{"compound": "ligand-exchange pathway from Ga(C2H5)3 + Al(CH3)3 to Ga(C2H5)2(CH3) + Al(C2H5)(CH3)2 in the gas phase", "method": "ωB97X-D3(BJ)", "reaction entropy at 298 K and 1 bar [J/(mol K)]": 27.7, "zero-point contribution to the reaction enthalpy [kJ/mol]": 0.6}
{"compound": "gas-phase reaction Ru(cyclo[CHCHCHCHN])(EtCp) + Si(OH)(OSiH3)3 → Ru(EtCp)(OH) + Si(OSiH3)3(cyclo[NCHCHCHCH])", "system": "second reactant: a molecular model of a lone silanol; surface modeled: silica", "method": "ωB97X-D3(BJ)", "reaction entropy at 298 K and 1 bar [J/(mol K)]": 17.8, "zero-point contribution to the reaction enthalpy [kJ/mol]": -2.6}
{"compound": "gas-phase reaction Si(CH3)3(NHSi(CH3)3) + Si(OH)(NH2)3 → Si(CH3)3(OSi(NH2)3) + Si(CH3)3(NH2)", "system": "second reactant: a molecular model of a silanol on nitride; surface modeled: silicon nitride", "method": "ωB97X-D3(BJ)", "reaction entropy at 298 K and 1 bar [J/(mol K)]": 5.7, "zero-point contribution to the reaction enthalpy [kJ/mol]": 0.4}
{"compound": "gas-phase ligand exchange Rh(C2H4)2(acac) + AlH3 → RhH(C2H4)2 + AlH2(acac)", "system": "acac: acetylacetonate", "method": "ωB97X-D3(BJ)", "reaction entropy at 298 K and 1 bar [J/(mol K)]": 40.1, "zero-point contribution to the reaction enthalpy [kJ/mol]": 3.5}
{"compound": "ligand-exchange pathway from InCl3 + Al(CH3)3 to In(CH3)Cl2 + Al(CH3)2Cl in the gas phase", "method": "ωB97X-D3(BJ)", "reaction entropy at 298 K and 1 bar [J/(mol K)]": 18.6, "zero-point contribution to the reaction enthalpy [kJ/mol]": 3.3}
{"compound": "gas-phase reaction between RuOF4 and HCl yielding the addition product Ru(OH)ClF4", "method": "ωB97X-D3(BJ)", "remark": "spin-contaminated", "reaction entropy at 298 K and 1 bar [J/(mol K)]": -115.0, "zero-point contribution to the reaction enthalpy [kJ/mol]": 11.0}
{"compound": "gas-phase oxidative addition Rh(C2H4)2(acac) + H2 → RhH2(C2H4)2(acac)", "system": "acac: acetylacetonate", "method": "ωB97X-D3(BJ)", "reaction entropy at 298 K and 1 bar [J/(mol K)]": -110.2, "zero-point contribution to the reaction enthalpy [kJ/mol]": 19.8}
{"compound": "gas-phase protolysis MoO2Br2 + CH3CH(CH3)OH → MoO2(CH3CH(CH3)O)Br + HBr", "method": "ωB97X-D3(BJ)", "reaction entropy at 298 K and 1 bar [J/(mol K)]": -27.8, "zero-point contribution to the reaction enthalpy [kJ/mol]": -11.1}
{"compound": "the gas-phase reaction Si(CH3)2(N(CH3)2)2 + Si(NH2)4 → Si(CH3)2(NH2)(N(CH3)2) + Si(NH2)3(N(CH3)2)", "system": "second reactant: a molecular model of an amino group; surface modeled: silicon nitride", "method": "ωB97X-D3(BJ)", "reaction entropy at 298 K and 1 bar [J/(mol K)]": 21.4, "zero-point contribution to the reaction enthalpy [kJ/mol]": -0.7}
{"compound": "gas-phase reaction MoOF4 + cyclo[NHSiH2NHSiH2] → MoO(NHSiH2NHSiH2F)F3", "system": "second reactant: a molecular model of a silazane ring of two Si; surface modeled: silicon nitride", "method": "ωB97X-D3(BJ)", "remark": "the new group bends back onto the metal, which a surface may not allow; a structure keeps a stray imaginary mode", "reaction entropy at 298 K and 1 bar [J/(mol K)]": -158.9, "zero-point contribution to the reaction enthalpy [kJ/mol]": 8.3}
{"compound": "gas-phase reaction MoOCl4 + Si(OOH)(OSiH3)3 → Mo(OOSi(OSiH3)3)(OH)Cl4", "system": "second reactant: a molecular model of a hydroperoxide; surface modeled: silica", "method": "ωB97X-D3(BJ)", "reaction entropy at 298 K and 1 bar [J/(mol K)]": -204.2, "zero-point contribution to the reaction enthalpy [kJ/mol]": 2.8}
{"compound": "gas-phase reaction MoOF4 + SiH3NHSiH3 → MoO(N(SiH3)2)F3 + HF", "system": "second reactant: a molecular model of an imide bridge; surface modeled: silicon nitride", "method": "ωB97X-D3(BJ)", "reaction entropy at 298 K and 1 bar [J/(mol K)]": -30.2, "zero-point contribution to the reaction enthalpy [kJ/mol]": -6.0}
{"compound": "insertion GaF3(g) + SiCl2(g) → Ga(SiCl2F)F2(g)", "method": "ωB97X-D3(BJ)", "reaction entropy at 298 K and 1 bar [J/(mol K)]": -142.4, "zero-point contribution to the reaction enthalpy [kJ/mol]": 7.0}
{"compound": "gas-phase reaction MoOF4 + Si(NH2)(OSiH3)3 → MoO(NH2)F3 + SiF(OSiH3)3", "system": "second reactant: a molecular model of an amino group on oxide; surface modeled: silicon oxynitride", "method": "ωB97X-D3(BJ)", "reaction entropy at 298 K and 1 bar [J/(mol K)]": 4.9, "zero-point contribution to the reaction enthalpy [kJ/mol]": -0.7}
{"compound": "reaction of RhCl3 with HCOOH to form Rh(HCOO)Cl2 and HCl in the gas phase", "method": "ωB97X-D3(BJ)", "remark": "a ground state's spin is unsure", "reaction entropy at 298 K and 1 bar [J/(mol K)]": -21.1, "zero-point contribution to the reaction enthalpy [kJ/mol]": -11.3}
{"compound": "vapor-phase oxidative addition (OA) step RhCl3 + HCl → RhHCl4", "method": "ωB97X-D3(BJ)", "remark": "a ground state's spin is unsure; a species has a lower, rearranged form", "reaction entropy at 298 K and 1 bar [J/(mol K)]": -131.8, "zero-point contribution to the reaction enthalpy [kJ/mol]": 7.0}
{"compound": "gas-phase abstraction Rh(EtCp)(chd) + H → Rh(cyclo[C(CH2CH2)CHCHCHCH])(chd) + H2", "system": "chd: 1,3-cyclohexadiene", "method": "ωB97X-D3(BJ)", "reaction entropy at 298 K and 1 bar [J/(mol K)]": 23.8, "zero-point contribution to the reaction enthalpy [kJ/mol]": -13.4}
{"compound": "the gas-phase silylation WCl5 + SiHCl3 → W(SiCl3)Cl4 + HCl", "method": "ωB97X-D3(BJ)", "reaction entropy at 298 K and 1 bar [J/(mol K)]": -19.6, "zero-point contribution to the reaction enthalpy [kJ/mol]": -5.4}
{"compound": "ligand-exchange pathway from SiHCl3 + AlH3 to SiH2Cl2 + AlH2Cl in the gas phase", "method": "ωB97X-D3(BJ)", "reaction entropy at 298 K and 1 bar [J/(mol K)]": 18.6, "zero-point contribution to the reaction enthalpy [kJ/mol]": 6.3}
{"compound": "gas-phase reaction H2O + Si(O)(OSiH3)2 → Si(OH)2(OSiH3)2", "system": "second reactant: a molecular model of a silanone, which is an Si=O; surface modeled: silica", "method": "ωB97X-D3(BJ)", "reaction entropy at 298 K and 1 bar [J/(mol K)]": -138.8, "zero-point contribution to the reaction enthalpy [kJ/mol]": 10.1}
{"compound": "vapor-phase oxidative addition (OA) step Ru(C6H6) + SiH2Cl2 → Ru(SiH2Cl)(C6H6)Cl", "method": "ωB97X-D3(BJ) (ωB97X-V for some structures)", "reaction entropy at 298 K and 1 bar [J/(mol K)]": -161.0, "zero-point contribution to the reaction enthalpy [kJ/mol]": 7.1}
{"compound": "gas-phase reaction Ru(tmm)(CO)2 + C6H5OH → RuH(OC6H5)(tmm)(CO)2", "system": "second reactant: a molecular model of a phenolic hydroxyl; surface modeled: an oxidised carbon mask, or a resist; tmm: trimethylenemethane", "method": "ωB97X-D3(BJ) (ωB97X-V for some structures)", "remark": "a species has a lower, rearranged form; a species is a high-lying triplet, not what would really form", "reaction entropy at 298 K and 1 bar [J/(mol K)]": -141.9, "zero-point contribution to the reaction enthalpy [kJ/mol]": -19.7}
{"compound": "gas-phase ligand exchange Mo(N(CH3)2)4 + SiH2Cl2 → Mo(N(CH3)2)3Cl + SiH2ClN(CH3)2", "method": "ωB97X-D3(BJ)", "reaction entropy at 298 K and 1 bar [J/(mol K)]": 25.0, "zero-point contribution to the reaction enthalpy [kJ/mol]": 4.0}
{"compound": "the gas-phase protolysis NbBr5 + CH3OH → Nb(CH3O)Br4 + HBr", "method": "ωB97X-D3(BJ)", "reaction entropy at 298 K and 1 bar [J/(mol K)]": 6.9, "zero-point contribution to the reaction enthalpy [kJ/mol]": -9.7}
{"compound": "gas-phase reaction Si(CH3)3(N(CH3)2) + Si(OCH3)(OSiH3)3 → Si(CH3)3(OSi(OSiH3)3) + N(CH3)3", "system": "second reactant: a molecular model of a methoxy group; surface modeled: silica", "method": "ωB97X-D3(BJ)", "reaction entropy at 298 K and 1 bar [J/(mol K)]": -47.3, "zero-point contribution to the reaction enthalpy [kJ/mol]": 2.9}
{"compound": "ligand-exchange pathway from SiCl(CH3)3 + BH3 to SiH(CH3)3 + BH2Cl in the gas phase", "method": "ωB97X-D3(BJ)", "reaction entropy at 298 K and 1 bar [J/(mol K)]": 15.2, "zero-point contribution to the reaction enthalpy [kJ/mol]": 3.6}
{"compound": "vapor-phase oxidative addition (OA) step Ni(CO)3 + CH4 → NiH(CH3)(CO)3", "method": "ωB97X-D3(BJ)", "remark": "a species has a lower, rearranged form; the path may end in a higher isomer of the product", "reaction entropy at 298 K and 1 bar [J/(mol K)]": -139.3, "zero-point contribution to the reaction enthalpy [kJ/mol]": 0.4}
{"compound": "the gas-phase ligand exchange InCp + Al(CH3)3 → In(CH3) + Al(CH3)2Cp", "method": "ωB97X-D3(BJ)", "reaction entropy at 298 K and 1 bar [J/(mol K)]": 7.4, "zero-point contribution to the reaction enthalpy [kJ/mol]": -0.3}
{"compound": "ligand-exchange pathway from Al(CH3)2Cl + Si2H6 to AlH(CH3)Cl + CH3SiH2SiH3 in the gas phase", "method": "ωB97X-D3(BJ)", "reaction entropy at 298 K and 1 bar [J/(mol K)]": 10.8, "zero-point contribution to the reaction enthalpy [kJ/mol]": 1.3}
{"compound": "vapor-phase oxidative addition (OA) step Ru(CO)3 + H2O → RuH(OH)(CO)3", "method": "ωB97X-D3(BJ)", "reaction entropy at 298 K and 1 bar [J/(mol K)]": -149.4, "zero-point contribution to the reaction enthalpy [kJ/mol]": 5.1}
{"compound": "reaction of SiH2I2 with HCOOH to form SiHI2OCHO and H2 in the gas phase", "method": "ωB97X-D3(BJ)", "reaction entropy at 298 K and 1 bar [J/(mol K)]": -47.6, "zero-point contribution to the reaction enthalpy [kJ/mol]": -19.1}
{"compound": "protonolysis reaction TaCl5 + (CH3)3CNH2 → Ta((CH3)3CNH)Cl4 + HCl in the gas phase", "method": "ωB97X-D3(BJ)", "reaction entropy at 298 K and 1 bar [J/(mol K)]": -19.3, "zero-point contribution to the reaction enthalpy [kJ/mol]": -13.0}